Simulation summary

gamma′-TiCo3, +2.4% equibiaxial strain in (110) | DFT-LDA | net spin moment: 0.63 μ_B/atom
TiW2 (space group #67) | DFT (PBEsol) | atomic volume: 15.9 Å³ per atom
TeO3 (space group R-3c), -3% biaxial strain in the (0001) plane | GLLB-SC | computed lowest direct band-gap energy E_dir: 3.191 eV
Ga2PN (space group P4/mmm), -2.4% biaxial strain in the (001) plane | OFR2 | computed bandgap: 0.00 eV